{"formula": "TiO2 (anatase, 16 f.u.) with N on 1 of the O sites and 1 H in interstitial positions", "case": "lowest-energy configuration found, zero stress, space group Pm, axes of the ideal anatase cell with a ≤ b", "xc": "PBEsol on r2SCAN+rVV10 geometries", "remark": "not checked against measurements", "average BEC of N along a [e]": -1.28, "mean Born effective charge Z*_bb of N [e]": -4.87, "mean N Born charge Z* parallel to the c axis [e]": -2.68, "average BEC of H along a [e]": 0.47, "mean Born effective charge Z*_bb of H [e]": 0.31, "mean H Born charge Z* parallel to the c axis [e]": 0.38}
{"formula": "rutile TiO2 codoped with 1 N_O and 1 F_O per 16 f.u.", "case": "lowest arrangement found, stress-free, space group Fmm2, the ideal rutile cell's axes a ≤ b", "xc": "PBEsol on r2SCAN+rVV10 geometries", "remark": "not checked against measurements", "average BEC of N along a [e]": -3.64, "mean Born effective charge Z*_bb of N [e]": -3.64, "mean N Born charge Z* parallel to the c axis [e]": -4.18, "average BEC of F along a [e]": -1.76, "mean Born effective charge Z*_bb of F [e]": -1.76, "mean F Born charge Z* parallel to the c axis [e]": -2.04}